Simulation summary

crystal & space group & system & method & remark & result \\
\hline
orthorhombic Fe2LaCaO6 & Pmn21, no. 31 & Sc-on-La substitution, 1 of 4 replaced & r²SCAN & - & lattice constant a 7.627 Å; cell parameter along the b axis 5.462 Å; lattice parameter c 5.370 Å; doped-site bond distance d_avg, averaged over the 12 nearest neighbours 2.585 Å; atomic volume change ΔΩ/Ω0 -1.543 % \\
tetragonal RuMo2V3 & P4/mmm, no. 123 & Ni-on-Ru substitution, 1 of 4 replaced & HSE & - & electronic density of states near the Fermi level (within about 0.4 eV) 0.574 states/eV per atom \\
rhombohedral silver indium selenide (AgInSe2) & R-3m, no. 166 & Pb-on-Ag substitution, 1 of 7 replaced & GGA-PBEsol & - & electronic density of states near the Fermi level (within about 0.4 eV) 0.192 states/eV per atom \\
Be2GeSiAs2P2 & P1 & - & GGA-PBEsol & - & longitudinal wave speed cL in a polycrystal 6.642 km/s; polycrystalline shear wave velocity 4.005 km/s; elastic-constant Debye temperature TD 502.3 K \\
Ba2SrIn2As3P & Cm & - & MACE-MPA-0+D3(BJ) (machine-learned potential) & - & bulk modulus K 43 GPa \\
V6Mo & - & (100) film, about 9 Å thick ({332} on the underlying cubic axes), with Ta for the outermost V & HSE & - & work function 3.69 eV \\
tetragonal AuRh4La2As3 & P-4m2, no. 115 & neutral vacancy on the Rh sublattice (site 3 of 3), 30-atom host supercell, chemical potentials taken from the elemental phases & MS0 & doubtful: it includes the strain energy of another functional's geometry & ΔEf -0.30 eV \\
trigonal Ga6Hf10C & P-31m, no. 162 & (11-20) slab, 7.9 Å thick layer & GGA-PBEsol & - & specific surface energy 2.14 J m⁻² \\